Computed values

- NpAlGa in P6/mmm, P6/mmm order with 20% unlike pairs: HISS calculated Eg 0.00 eV